Computed values

Crystal  System  Theory  Remark  Electron potential energy in vacuum outside the positive polar surface minus that outside the negative one [eV]
a free-standing (001) film of 6 cation layers cut from polar orthorhombic (Pca21) HfO2  polar axis c, with 2 H2O taken up on each face per 26 Å² cell, faces named by its polarization as cut  r²SCAN+rVV10  not checked against measurements; the film left that phase as it relaxed, and what it became depends on the search; sensitive to the arrangement of H  0.01
free-standing (001) slab of polar orthorhombic (Pca21) Hf0.5Zr0.5O2 with 8 cation layers  slab with 2 H2O taken up per side in a 26 Å² cell, c as the polar axis, Hf planes alternating with Zr planes, positive/negative faces defined as cut  LDA on r²SCAN+rVV10 geometries  not checked against measurements; the film left that phase as it relaxed, and what it became depends on the search; sensitive to the arrangement of H  0.00
free-standing (001) slab of polar orthorhombic (Pca21) ZrO2 with 6 cation layers  c-axis polarization, 27 Å² cell, 2 H2O added to each surface, 1 H⁺ relocated from the positively poled to the negatively poled surface  PBEsol on r²SCAN+rVV10 geometries  not checked against measurements; sensitive to the arrangement of H  0.46